Simulation summary

Ta(110) with 7.3 F per nm² on its terrace, etch step *TaOF2 + *F → TaOF3(g) (the Ta is an adatom, and takes F from the terrace), 1.23 nm² cell by r2SCAN+rVV10 (remark: the saddle may be that of another motion) -> Ta-F distance at the transition state (a bond that the reaction forms) 3.20 Å, Ta-F distance at the transition state (a bond that the reaction breaks) 3.12 Å, lower bound on the transition state's imaginary frequency 53 cm-1
amorphous Ta2O5 with 4.7 OH per nm², etch step *Ta + *OH + HF(g) + HF(g) → *Ta-F + HF(g) + H2O(g) (HF turning OH into H2O, with a second HF as the proton's relay), at a site with one Ta that starts bonded to O at 1.88, O at 1.89, O at 1.90, O at 1.91 and O at 2.05 Å, 1.27 nm² cell by r2SCAN+rVV10 (remark: one patch of a glass that a learned potential made; the surface is metastable, as it has a lower form) -> Ta-F distance at the transition state (a bond that the reaction forms) 2.90 Å, F-H distance at the transition state (a bond that the reaction forms) 1.56 Å, O-H distance at the transition state (a bond that the reaction forms) 1.49 Å, F-H distance at the transition state (a bond that the reaction breaks, shorter of two) 0.96 Å, F-H distance at the transition state (a bond that the reaction breaks, longer of two) 0.98 Å, O-Ta distance at the transition state (a bond that the reaction breaks) 1.97 Å